With LDA, we obtain for L12 PtNi3 (space group Pm-3m) an electronic DOS in a window of about ±0.2 eV centered on the Fermi energy of 1.746 states/eV per atom, a mean Fermi velocity ⟨v$_{F}$⟩ of 2.437 10⁵ m/s, an electron spin polarization in an energy window around E$_{F}$ of -62.37 % and a max. atomic spin moment m$_{s}$ of 0.702 μB.